Rb4AuBrCl2 [#139] was studied in r2SCAN+rVV10, where its average Bader charge of Rb equals 0.83 e, its average Bader charge of Au equals -0.78 e, its average Bader charge of Br equals -0.82 e and its average Bader charge of Cl equals -0.86 e.